First-principles data

OsMo2Ta3 [#164] / r2SCAN meta-GGA / shear modulus 125 GPa / Young's modulus 324 GPa
RuNiLu(011) slab [#74] / r2SCAN meta-GGA (remark: on (011), S next to Lu and Ni, H to Lu and Ru) / energy of H2S's fragments side by side in r2SCAN -3.23 eV
Zr2Fe [I4/mcm] / GGA-PBEsol / density 7.35 g/cm³ / energy above competing phases 6 meV/atom / states at Fermi level 0.93 per eV per atom
KTP-type silver titanyl phosphate / HSE06 hybrid DFT / energy of formation -2.29 eV/atom
niobium(II) sulfide (NbS) [#225] / r2SCAN meta-GGA / largest atomic moment 0.83 μB / magnetisation 0.00 T / size of the spin polarisation at Fermi level 0.00 % / lead of parallel spins over the best other order -44.3 meV per magnetic atom
AlCsTe2(201) slab [#140] / r²SCAN+rVV10 / surface energy 0.33 J/m2
C40 tantalum disilicide(10-11) slab / the study of adsorption in HSE06 (starting from r²SCAN's structures) / adsorption energy of H by HSE06 -0.195 eV
Lu2Si2O7 [C2/m] / r2SCAN meta-GGA / net moment 0.00 μB/atom